Calculated properties

According to PW6B95-D3(BJ)//ωB97X-D3(BJ), the gas-phase ligand exchange Rh(C2H4)2(acac) + AlH3 → RhH(C2H4)2 + AlH2(acac) (acac: acetylacetonate) (remark: not checked against measurements) has a ΔH of reaction at 298 K of -129.4 kJ/mol.
According to PBE0-D3(BJ), the gas-phase reaction Zr(NHMe)4 → ZrH(NHMe)3 + HN=CH2 (remark: not checked against measurements) has an enthalpy change of the reaction at 298 K of 211.3 kJ/mol and a ΔS(298 K, 1 bar) for the reaction of 148 J/(mol K).
According to PBE0-D3(BJ), the gas-phase reaction Sc(MeCp)3 + HF → Sc(MeCp)2F + MeCpH (remark: not checked against measurements) has an enthalpy change of the reaction at 298 K of -103.2 kJ/mol and a ΔS(298 K, 1 bar) for the reaction of 59 J/(mol K).
At the PW6B95-D3(BJ)//ωB97X-D3(BJ) level, the gas-phase oxidative addition RhCl(PF3)2 + NH3 → RhH(NH2)Cl(PF3)2 (remark: the same calculation in ωB97M-V missed its lab check on transition metals' reaction enthalpies) shows a ΔH of reaction at 298 K of 28.3 kJ/mol.